Computed values

crystal & space group & theory & valence band effective density of states N$_v$ at 300 K [cm^-3] & separation of the two highest valence bands in the VBM spin channel [eV] & separation of the valence-band edges of the two spin channels [eV] \\
\hline
ZnNiO(AsO$_4$) & Pnma & r2SCAN+U & 2.1e+19 & 0.15 & 0.24 \\
Na$_3$CeU$_2$Se$_6$ & C2/m & r2SCAN+rVV10 & 5.3e+20 & 0.00 & 2.19 \\
Gd$_6$ZnSi$_2$S$_{14}$ & P3 & DFT (r2SCAN) & 1.6e+20 & 0.00 & 0.01 \\
NaNpCl$_5$ & C2/c & r2SCAN+rVV10 & 5.9e+20 & 0.00 & 1.06 \\
In$_2$NpI$_4$Br$_2$ & C2/m & r2SCAN+rVV10 & 3.6e+19 & 0.15 & 0.21 \\
Cr(OH)3 & R-3 & r2SCAN+U & 6.2e+20 & 0.00 & 1.44 \\
CsZnCrSe$_3$ & P2$_1$/m & r2SCAN+rVV10 & 4.4e+19 & 0.09 & 0.15 \\
RbCoFe$_2$Br$_8$ & P1 & r2SCAN+U+rVV10 & 5.6e+20 & 0.68 & 0.40 \\